Relaxed structures from a DFT study of Pd on Zr's site at the coherent twin boundary through the cations on (111) in ZrN (Fm-3m)

They can include metastable forms and reference structures, such as a clean host or a free molecule. Learned potentials proposed many of the starting structures, and made any amorphous part.

A guest at one site (N126PdZr125), relaxed in r2SCAN:
252
Lattice="9.7285 0 0 -4.8643 8.4252 0 0 0 37.2119" pbc="T T T"
Zr 1.624 0.938 1.27
Zr 4.861 0.938 1.27
Zr 8.107 0.929 1.25
Zr -0.008 3.749 1.26
Zr 3.243 3.741 1.27
Zr 6.494 3.749 1.26
Zr -1.621 6.543 1.26
Zr 1.628 6.557 1.25
Zr 4.858 6.557 1.25
N 3.243 7.489 2.525
N 0.011 1.883 2.585
N 3.243 1.872 2.585
N 6.475 1.883 2.585
N -1.621 4.681 2.597
N 1.617 4.666 2.585
N 4.869 4.666 2.585
N -3.228 7.493 2.585
N -0.015 7.493 2.585
Zr 3.243 0.037 3.946
Zr 1.654 2.79 3.946
Zr 4.832 2.79 3.946
Zr 8.107 2.801 3.908
Zr 0.007 5.621 3.908
Zr 6.479 5.621 3.908
Zr 3.243 5.664 3.851
Zr 1.662 8.402 3.851
Zr 4.824 8.402 3.851
N 1.518 0.876 5.132
N 4.968 0.876 5.132
N 3.243 3.864 5.132
N 8.107 0.942 5.254
N 0.002 3.743 5.259
N 6.483 3.743 5.259
N -1.621 6.556 5.259
N 1.617 6.55 5.254
N 4.869 6.55 5.254
Zr 3.243 7.489 6.538
Zr 0.064 1.873 6.563
Zr 6.422 1.873 6.563
Zr 1.653 4.625 6.563
Zr 4.833 4.625 6.563
Zr -1.621 4.681 6.593
Zr -3.21 7.544 6.563
Zr -0.032 7.544 6.563
Pd 3.243 1.872 7.069
N 0.012 0.007 7.848
N 6.474 0.007 7.848
N 8.107 2.79 7.834
N 0.016 5.626 7.834
N 3.243 5.603 7.848
N 6.47 5.626 7.834
N 1.467 2.898 7.916
N 5.019 2.898 7.916
N -1.621 8.246 7.916
Zr 8.107 0.927 9.245
Zr 1.629 6.558 9.245
Zr 4.856 6.558 9.245
Zr 1.624 0.938 9.264
Zr 4.861 0.938 9.264
Zr 3.243 3.741 9.264
Zr -0.029 3.761 9.291
Zr 6.515 3.761 9.291
Zr -1.621 6.519 9.291
N 1.617 2.811 10.662
N 4.869 2.811 10.662
N 8.107 2.801 10.667
N 0.007 5.621 10.667
N 3.243 5.629 10.661
N 6.479 5.621 10.667
N -1.621 8.42 10.662
N 1.632 8.419 10.661
N 4.853 8.419 10.661
Zr 0.006 1.869 11.914
Zr 3.243 1.872 11.94
Zr 6.48 1.869 11.914
Zr -1.621 4.681 11.946
Zr 1.627 4.677 11.914
Zr 4.859 4.677 11.914
Zr -3.242 7.496 11.914
Zr 0 7.496 11.914
Zr 3.243 7.489 11.925
N 1.618 0.934 13.25
N 4.867 0.934 13.25
N 8.107 0.936 13.241
N 0 3.745 13.246
N 3.243 3.748 13.25
N 6.486 3.745 13.246
N -1.621 6.553 13.246
N 1.621 6.553 13.241
N 4.864 6.553 13.241
Zr 0.003 0.002 14.6
Zr 6.482 0.002 14.6
Zr 1.619 2.81 14.597
Zr 4.867 2.81 14.597
Zr 8.107 2.801 14.603
Zr 0.006 5.62 14.603
Zr 3.243 5.613 14.6
Zr 6.479 5.62 14.603
Zr -1.621 8.422 14.597
N 0.002 1.873 15.911
N 3.243 1.872 15.91
N 6.484 1.873 15.911
N -1.621 4.681 15.905
N 1.622 4.679 15.911
N 4.864 4.679 15.911
N -3.241 7.49 15.911
N -0.002 7.49 15.911
N 3.243 7.489 15.908
Zr 1.619 0.935 17.221
Zr 4.867 0.935 17.221
Zr 8.107 0.939 17.218
Zr 0 3.744 17.223
Zr 3.243 3.747 17.221
Zr 6.485 3.744 17.223
Zr -1.621 6.553 17.223
Zr 1.619 6.552 17.218
Zr 4.866 6.552 17.218
N 3.243 0.002 18.552
N 6.487 -0.001 18.553
N 9.727 -0.001 18.553
N -1.621 2.808 18.554
N 1.623 2.808 18.552
N 4.863 2.808 18.552
N -3.243 5.617 18.554
N 0.001 5.617 18.554
N 3.243 5.618 18.553
Zr 0 1.873 19.883
Zr 3.243 1.872 19.881
Zr 6.485 1.873 19.883
Zr -1.621 4.681 19.88
Zr 1.621 4.68 19.883
Zr 4.864 4.68 19.883
Zr -3.242 7.489 19.883
Zr -0.001 7.489 19.883
Zr 3.243 7.489 19.88
N 1.62 0.936 21.191
N 4.865 0.936 21.191
N 8.107 0.936 21.19
N -0.001 3.745 21.191
N 3.243 3.746 21.191
N 6.487 3.745 21.191
N -1.621 6.552 21.191
N 1.622 6.553 21.19
N 4.864 6.553 21.19
Zr 3.243 0.002 22.507
Zr 6.487 -0.001 22.508
Zr 9.727 -0.001 22.508
Zr -1.621 2.809 22.508
Zr 1.623 2.807 22.507
Zr 4.862 2.807 22.507
Zr -3.242 5.616 22.508
Zr 0 5.616 22.508
Zr 3.243 5.618 22.508
N 0.001 1.872 23.861
N 3.243 1.872 23.865
N 6.485 1.872 23.861
N -1.621 4.681 23.861
N 1.622 4.68 23.861
N 4.864 4.68 23.861
N -3.242 7.49 23.861
N -0.001 7.49 23.861
N 3.243 7.489 23.862
Zr 1.621 0.936 25.171
Zr 4.864 0.936 25.171
Zr 8.107 0.935 25.169
Zr -0.001 3.745 25.17
Zr 3.243 3.745 25.171
Zr 6.487 3.745 25.17
Zr -1.621 6.551 25.17
Zr 1.622 6.553 25.169
Zr 4.863 6.553 25.169
N 0 0 26.447
N 3.243 0 26.447
N 6.486 0 26.447
N -1.621 2.809 26.448
N 1.621 2.808 26.447
N 4.864 2.808 26.447
N -3.243 5.617 26.448
N 0 5.617 26.448
N 3.243 5.617 26.447
Zr 0 1.872 27.848
Zr 3.243 1.872 27.848
Zr 6.485 1.872 27.848
Zr -1.621 4.681 27.85
Zr 1.622 4.681 27.848
Zr 4.864 4.681 27.848
Zr -3.243 7.489 27.848
Zr 0 7.489 27.848
Zr 3.243 7.489 27.849
N 0 0 29.248
N 3.243 0.001 29.25
N 6.486 0 29.248
N 1.622 2.808 29.25
N 4.864 2.808 29.25
N 3.243 5.617 29.248
N -1.621 2.807 29.251
N -3.244 5.617 29.251
N 0.001 5.617 29.251
Zr 1.619 0.935 30.53
Zr 4.867 0.935 30.53
Zr 8.107 0.935 30.53
Zr 0.002 3.743 30.525
Zr 3.243 3.748 30.53
Zr 6.484 3.743 30.525
Zr -1.621 6.555 30.525
Zr 1.623 6.554 30.53
Zr 4.863 6.554 30.53
N 0.002 1.877 31.836
N 3.243 1.872 31.834
N 6.484 1.877 31.836
N -1.621 4.681 31.838
N 1.618 4.677 31.836
N 4.868 4.677 31.836
N -3.238 7.488 31.836
N -0.005 7.488 31.836
N 3.243 7.489 31.84
Zr 0.001 0 33.184
Zr 3.243 0.002 33.189
Zr 6.485 0 33.184
Zr 1.624 2.807 33.189
Zr 4.862 2.807 33.189
Zr 8.107 2.8 33.191
Zr 0.007 5.621 33.191
Zr 3.243 5.616 33.184
Zr 6.479 5.621 33.191
N 1.617 0.934 34.507
N 4.868 0.934 34.507
N 8.107 0.939 34.508
N -0.001 3.745 34.502
N 3.243 3.749 34.507
N 6.486 3.745 34.502
N -1.621 6.552 34.502
N 1.619 6.552 34.508
N 4.867 6.552 34.508
Zr 0.002 1.879 35.824
Zr 3.243 1.872 35.825
Zr 6.483 1.879 35.824
Zr -1.621 4.681 35.817
Zr 1.617 4.676 35.824
Zr 4.869 4.676 35.824
Zr -3.236 7.488 35.824
Zr -0.007 7.488 35.824
Zr 3.243 7.489 35.799
N 0.004 0.003 37.136
N 6.481 0.003 37.136
N -1.621 2.807 37.146
N -3.244 5.618 37.146
N 0.001 5.618 37.146
N 3.243 5.612 37.136
N 3.243 0.002 37.157
N 1.623 2.807 37.157
N 4.863 2.807 37.157

A guest at one site (N126PdZr125), relaxed in r2SCAN:
252
Lattice="9.7285 0 0 -4.8643 8.4252 0 0 0 37.2119" pbc="T T T"
Zr 1.621 0.937 1.257
Zr 4.864 0.942 1.268
Zr 8.108 0.942 1.268
Zr -0.004 3.742 1.268
Zr 3.247 3.742 1.268
Zr 6.486 3.745 1.264
Zr -1.626 6.551 1.268
Zr 1.621 6.554 1.254
Zr 4.869 6.551 1.268
N 0.002 1.872 2.587
N 3.241 1.872 2.587
N 6.486 1.871 2.578
N -1.619 4.683 2.578
N 1.621 4.679 2.569
N 4.862 4.683 2.578
N -3.243 7.492 2.587
N -0.002 7.491 2.569
N 3.245 7.491 2.569
Zr 0.005 0.004 3.911
Zr 3.238 0.004 3.911
Zr 1.621 2.803 3.911
Zr 4.877 2.816 3.902
Zr 8.095 2.816 3.902
Zr 0.006 5.621 3.899
Zr 3.237 5.621 3.899
Zr 6.486 5.603 3.902
Zr 1.621 8.419 3.899
N 1.621 6.554 5.211
N 1.621 0.937 5.269
N 4.849 0.952 5.256
N 8.122 0.952 5.256
N -0.006 3.725 5.256
N 3.249 3.725 5.256
N 6.486 3.745 5.263
N -1.642 6.559 5.256
N 4.885 6.559 5.256
Zr 1.621 4.719 6.516
Zr 0.032 7.471 6.516
Zr 3.211 7.471 6.516
Zr 0.006 1.869 6.583
Zr 3.237 1.869 6.583
Zr 6.486 1.871 6.562
Zr -1.619 4.683 6.562
Zr 4.862 4.683 6.562
Zr -3.243 7.497 6.583
N 6.486 -0.001 7.847
N 1.621 2.976 7.813
N 0.001 5.618 7.847
N 3.242 5.618 7.847
N -1.477 8.342 7.813
N 4.72 8.342 7.813
N -1.596 2.795 7.86
N 4.839 2.795 7.86
N -3.243 5.647 7.86
Pd 1.621 0.937 8.725
Zr 6.486 3.745 9.245
Zr 4.854 0.9 9.261
Zr 8.117 0.9 9.261
Zr 0.037 3.755 9.261
Zr 3.206 3.755 9.261
Zr -1.594 6.581 9.261
Zr 1.621 6.554 9.251
Zr 4.837 6.581 9.261
N -1.6 2.797 10.64
N 4.843 2.797 10.64
N -3.243 5.642 10.64
N 6.486 0.003 10.65
N 1.621 2.911 10.716
N -0.002 5.616 10.65
N 3.245 5.616 10.65
N -1.533 8.375 10.716
N 4.776 8.375 10.716
Zr 0.033 1.854 11.888
Zr 3.21 1.854 11.888
Zr 6.486 1.875 11.931
Zr -1.623 4.681 11.931
Zr 4.866 4.681 11.931
Zr -3.243 7.528 11.888
Zr 1.621 4.718 11.969
Zr 0.032 7.471 11.969
Zr 3.211 7.471 11.969
N 1.621 0.937 13.239
N 4.858 0.945 13.243
N 8.114 0.945 13.243
N -0.004 3.735 13.243
N 3.247 3.735 13.243
N 6.486 3.745 13.235
N -1.632 6.555 13.243
N 4.875 6.555 13.243
N 1.621 6.554 13.301
Zr 0.006 0.004 14.58
Zr 3.237 0.004 14.58
Zr 1.621 2.802 14.58
Zr 4.872 2.814 14.587
Zr 8.1 2.814 14.587
Zr 0.006 5.621 14.602
Zr 3.237 5.621 14.602
Zr 6.486 5.609 14.587
Zr 1.621 8.42 14.602
N 0.003 1.871 15.904
N 3.24 1.871 15.904
N 6.486 1.874 15.912
N -1.622 4.681 15.912
N 1.621 4.674 15.917
N 4.865 4.681 15.912
N -3.243 7.493 15.904
N -0.006 7.493 15.917
N 3.249 7.493 15.917
Zr 1.621 0.937 17.23
Zr 4.864 0.941 17.224
Zr 8.107 0.941 17.224
Zr -0.003 3.743 17.224
Zr 3.246 3.743 17.224
Zr 6.486 3.745 17.23
Zr -1.625 6.552 17.224
Zr 1.621 6.554 17.24
Zr 4.868 6.552 17.224
N 3.245 0 18.551
N 6.486 0.002 18.553
N 9.727 0 18.551
N -1.621 2.809 18.555
N 1.621 2.811 18.551
N 4.864 2.809 18.555
N -3.243 5.618 18.555
N -0.001 5.617 18.553
N 3.244 5.617 18.553
Zr 0 1.873 19.88
Zr 3.243 1.873 19.88
Zr 6.486 1.871 19.879
Zr -1.619 4.682 19.879
Zr 1.621 4.68 19.883
Zr 4.862 4.682 19.879
Zr -3.243 7.49 19.88
Zr -0.001 7.491 19.883
Zr 3.244 7.491 19.883
N 1.621 0.937 21.193
N 4.864 0.938 21.193
N 8.107 0.938 21.193
N -0.001 3.744 21.193
N 3.244 3.744 21.193
N 6.486 3.745 21.191
N -1.622 6.553 21.193
N 1.621 6.554 21.191
N 4.865 6.553 21.193
Zr -0.001 0 22.511
Zr 3.244 0 22.511
Zr 6.486 0 22.512
Zr -1.621 2.809 22.512
Zr 1.621 2.81 22.511
Zr 4.864 2.809 22.512
Zr -3.243 5.618 22.512
Zr 0.001 5.618 22.512
Zr 3.242 5.618 22.512
N 0.001 1.873 23.864
N 3.242 1.873 23.864
N 6.486 1.873 23.863
N -1.621 4.681 23.863
N 1.621 4.68 23.865
N 4.864 4.681 23.863
N -3.243 7.491 23.864
N -0.001 7.49 23.865
N 3.244 7.49 23.865
Zr 1.621 0.937 25.172
Zr 4.865 0.937 25.172
Zr 8.106 0.937 25.172
Zr -0.001 3.746 25.172
Zr 3.244 3.746 25.172
Zr 6.486 3.745 25.169
Zr -1.621 6.553 25.172
Zr 1.621 6.554 25.171
Zr 4.864 6.553 25.172
N 0 0.001 26.449
N 3.243 0.001 26.449
N -1.622 2.809 26.45
N 1.621 2.809 26.449
N 4.865 2.809 26.45
N -3.243 5.617 26.45
N 6.486 0.001 26.45
N 0 5.618 26.45
N 3.243 5.618 26.45
Zr 0 1.873 27.851
Zr 3.243 1.873 27.851
Zr 6.486 1.873 27.851
Zr -1.621 4.681 27.851
Zr 1.621 4.682 27.851
Zr 4.864 4.681 27.851
Zr -3.243 7.489 27.851
Zr 0.001 7.489 27.851
Zr 3.242 7.489 27.851
N -0.001 0 29.253
N 3.244 0 29.253
N 6.486 0.001 29.252
N -1.622 2.809 29.252
N 1.621 2.81 29.253
N 4.865 2.809 29.252
N -3.243 5.617 29.252
N 0 5.618 29.252
N 3.243 5.618 29.252
Zr 1.621 0.937 30.53
Zr 4.866 0.937 30.532
Zr 8.106 0.937 30.532
Zr -0.001 3.746 30.532
Zr 3.244 3.746 30.532
Zr 6.486 3.745 30.537
Zr -1.621 6.552 30.532
Zr 1.621 6.554 30.538
Zr 4.864 6.552 30.532
N 0.002 1.872 31.841
N 3.241 1.872 31.841
N 6.486 1.872 31.84
N -1.62 4.682 31.84
N 1.621 4.679 31.838
N 4.863 4.682 31.84
N -3.243 7.492 31.841
N -0.002 7.491 31.838
N 3.245 7.491 31.838
Zr 6.486 0 33.189
Zr -1.623 2.81 33.189
Zr 1.621 2.813 33.191
Zr 4.866 2.81 33.189
Zr -3.243 5.616 33.189
Zr 0.001 5.618 33.189
Zr 3.242 5.618 33.189
Zr -1.618 8.424 33.191
Zr 4.861 8.424 33.191
N 1.621 0.937 34.506
N 4.863 0.939 34.511
N 8.108 0.939 34.511
N -0.001 3.743 34.511
N 3.244 3.743 34.511
N 6.486 3.745 34.514
N -1.623 6.554 34.511
N 1.621 6.554 34.513
N 4.866 6.554 34.511
Zr 0.002 1.872 35.825
Zr 3.241 1.872 35.825
Zr 6.486 1.87 35.824
Zr -1.618 4.683 35.824
Zr 1.621 4.68 35.823
Zr 4.861 4.683 35.824
Zr -3.243 7.493 35.825
Zr -0.001 7.49 35.823
Zr 3.244 7.49 35.823
N -1.622 2.809 37.147
N 4.865 2.809 37.147
N -3.243 5.617 37.147
N 6.486 0.001 37.154
N 1.621 2.813 37.154
N 0 5.618 37.154
N 3.243 5.618 37.154
N -1.618 8.424 37.154
N 4.861 8.424 37.154

A guest at one site (N126PdZr125), relaxed in r2SCAN:
252
Lattice="9.7285 0 0 -4.8643 8.4252 0 0 0 37.2119" pbc="T T T"
Zr 1.628 0.941 1.273
Zr 4.863 0.935 1.269
Zr 8.113 0.936 1.263
Zr 3.24 3.745 1.269
Zr -0.005 3.753 1.262
Zr 6.506 3.757 1.251
Zr -1.617 6.545 1.262
Zr 1.627 6.557 1.25
Zr 4.866 6.559 1.263
N 0.027 1.89 2.595
N 3.249 1.877 2.598
N 6.473 1.887 2.587
N -1.618 4.683 2.601
N 1.622 4.663 2.595
N 4.871 4.663 2.587
N -3.215 7.504 2.595
N -0.015 7.499 2.595
N 3.236 7.486 2.551
Zr 3.235 0.019 3.942
Zr -1.614 2.8 3.911
Zr 1.634 2.792 3.942
Zr 4.887 2.822 3.886
Zr -3.247 5.629 3.911
Zr 0.011 5.624 3.906
Zr 3.251 5.66 3.851
Zr 1.662 8.411 3.851
Zr 4.833 8.408 3.853
N 5.026 0.794 5.163
N 1.472 0.85 5.195
N 3.2 3.957 5.163
N 8.105 0.941 5.259
N 0.013 3.741 5.268
N 6.477 3.74 5.264
N 4.867 6.55 5.259
N -1.619 6.567 5.268
N 1.616 6.551 5.255
Pd 3.5 2.021 6.036
Zr 3.24 7.488 6.54
Zr 0.056 1.872 6.596
Zr 6.43 1.879 6.596
Zr 1.634 4.624 6.606
Zr 4.842 4.63 6.596
Zr -1.625 4.679 6.582
Zr -3.215 7.539 6.596
Zr -0.043 7.53 6.606
N 6.472 0.006 7.848
N 8.097 2.788 7.837
N 0.012 5.624 7.84
N 3.24 5.603 7.848
N 6.462 5.619 7.837
N 0 0.001 7.854
N 1.532 2.844 7.914
N 4.95 2.858 7.945
N -1.636 8.33 7.914
Zr 1.638 0.947 9.228
Zr 4.836 0.947 9.234
Zr 8.102 0.921 9.248
Zr 3.238 3.715 9.234
Zr 1.628 6.557 9.246
Zr 4.848 6.557 9.248
Zr -0.029 3.754 9.283
Zr 6.504 3.756 9.29
Zr -1.628 6.524 9.283
N 6.477 0 10.66
N 9.727 0 10.659
N 1.609 2.81 10.664
N 4.867 2.811 10.672
N 8.104 2.8 10.662
N 0.002 5.618 10.661
N 3.238 5.611 10.66
N 6.476 5.619 10.662
N -1.627 8.414 10.664
Zr -0.005 1.867 11.919
Zr 3.239 1.871 11.928
Zr 6.482 1.867 11.92
Zr 1.62 4.681 11.918
Zr 4.857 4.681 11.92
Zr -3.25 7.488 11.919
Zr -0.001 7.489 11.918
Zr 3.238 7.487 11.939
Zr -1.626 4.679 11.958
N 1.618 0.935 13.24
N 4.86 0.934 13.241
N 8.103 0.936 13.241
N 0.001 3.74 13.241
N 3.239 3.743 13.241
N 6.477 3.74 13.242
N -1.625 6.557 13.241
N 1.616 6.551 13.241
N 4.861 6.551 13.241
Zr 6.48 0 14.595
Zr 9.727 0 14.595
Zr 1.613 2.809 14.594
Zr 4.865 2.809 14.594
Zr 8.104 2.802 14.598
Zr 0 5.617 14.597
Zr 3.239 5.613 14.595
Zr 6.478 5.618 14.598
Zr -1.625 8.418 14.594
N -0.002 1.87 15.912
N 3.239 1.871 15.905
N 6.481 1.87 15.912
N -1.625 4.679 15.909
N 1.619 4.679 15.912
N 4.86 4.679 15.912
N -3.246 7.489 15.912
N -0.003 7.489 15.912
N 3.239 7.488 15.909
Zr 1.618 0.935 17.222
Zr 4.861 0.935 17.222
Zr 8.104 0.937 17.222
Zr -0.002 3.743 17.222
Zr 3.24 3.743 17.222
Zr 6.482 3.743 17.222
Zr -1.624 6.553 17.222
Zr 1.616 6.551 17.222
Zr 4.863 6.551 17.222
N 3.24 -0.001 18.552
N 1.619 2.807 18.552
N 4.861 2.807 18.552
N 8.104 2.808 18.552
N -0.003 5.616 18.552
N 3.24 5.617 18.551
N 6.484 5.616 18.552
N 1.62 8.424 18.551
N 4.86 8.424 18.551
Zr -0.002 1.871 19.881
Zr 3.24 1.871 19.877
Zr 6.483 1.871 19.88
Zr -1.624 4.68 19.879
Zr 1.62 4.68 19.88
Zr 4.861 4.68 19.88
Zr -3.246 7.489 19.881
Zr -0.002 7.489 19.88
Zr 3.241 7.488 19.879
N 1.62 0.936 21.191
N 4.862 0.936 21.191
N 8.105 0.936 21.191
N -0.002 3.744 21.19
N 3.241 3.744 21.191
N 6.484 3.744 21.19
N -1.623 6.552 21.19
N 1.619 6.552 21.191
N 4.862 6.552 21.191
Zr 3.241 0.001 22.51
Zr -1.623 2.81 22.511
Zr 1.621 2.807 22.51
Zr 4.862 2.808 22.51
Zr -3.243 5.616 22.511
Zr -0.003 5.616 22.511
Zr 3.241 5.618 22.511
Zr 1.621 8.424 22.511
Zr 4.861 8.424 22.511
N -0.001 1.871 23.862
N 3.242 1.872 23.863
N 6.484 1.871 23.862
N -1.623 4.681 23.862
N 1.621 4.68 23.862
N 4.862 4.68 23.862
N -3.244 7.49 23.862
N -0.001 7.49 23.862
N 3.242 7.489 23.863
Zr 1.621 0.936 25.169
Zr 4.863 0.936 25.17
Zr 8.106 0.936 25.168
Zr -0.002 3.745 25.167
Zr 3.242 3.744 25.17
Zr 6.486 3.745 25.167
Zr -1.622 6.552 25.167
Zr 1.62 6.553 25.168
Zr 4.863 6.553 25.168
N 3.242 0 26.45
N 6.486 0 26.449
N 9.727 0 26.448
N 1.62 2.809 26.45
N 4.864 2.809 26.449
N 3.242 5.618 26.449
N -1.622 2.809 26.45
N -3.244 5.617 26.45
N -0.001 5.617 26.45
Zr 0.001 1.873 27.851
Zr 3.243 1.873 27.851
Zr 6.485 1.873 27.851
Zr -1.621 4.681 27.853
Zr 1.622 4.681 27.851
Zr 4.864 4.681 27.851
Zr -3.243 7.49 27.851
Zr 0 7.49 27.851
Zr 3.243 7.49 27.852
N 0.001 0.001 29.25
N 3.243 0.002 29.253
N 6.486 0.001 29.252
N -1.621 2.808 29.253
N 1.623 2.809 29.253
N 4.864 2.809 29.252
N -3.243 5.618 29.253
N 0.001 5.618 29.253
N 3.244 5.618 29.252
Zr 1.62 0.936 30.531
Zr 4.867 0.937 30.529
Zr 8.109 0.937 30.527
Zr 0.002 3.745 30.526
Zr 3.244 3.748 30.529
Zr 6.486 3.745 30.527
Zr -1.621 6.555 30.526
Zr 1.622 6.554 30.527
Zr 4.865 6.556 30.527
N 0.002 1.877 31.839
N 3.246 1.875 31.833
N 6.484 1.877 31.837
N -1.619 4.683 31.838
N 1.621 4.68 31.838
N 4.867 4.678 31.837
N -3.238 7.49 31.839
N -0.001 7.489 31.838
N 3.244 7.49 31.839
Zr 0.002 0.002 33.191
Zr 3.245 0.006 33.192
Zr 6.489 0.003 33.19
Zr 1.627 2.808 33.192
Zr 4.863 2.808 33.194
Zr 8.108 2.804 33.192
Zr 0.005 5.621 33.194
Zr 3.247 5.619 33.19
Zr 6.482 5.621 33.192
N 1.62 0.936 34.51
N 4.869 0.935 34.508
N 8.111 0.939 34.512
N 0.001 3.747 34.504
N 3.243 3.75 34.508
N 6.491 3.748 34.505
N -1.619 6.553 34.504
N 1.621 6.554 34.509
N 4.868 6.556 34.512
Zr 0.003 1.881 35.824
Zr 3.247 1.875 35.823
Zr 6.487 1.878 35.82
Zr -1.618 4.683 35.824
Zr 1.62 4.679 35.824
Zr 4.869 4.68 35.82
Zr -3.235 7.488 35.824
Zr -0.003 7.49 35.824
Zr 3.243 7.49 35.804
N 0.004 0.003 37.137
N 6.489 0.005 37.138
N -1.617 2.807 37.143
N -3.242 5.622 37.143
N 0.004 5.62 37.147
N 3.248 5.618 37.138
N 3.243 0.003 37.156
N 1.624 2.808 37.156
N 4.868 2.811 37.157
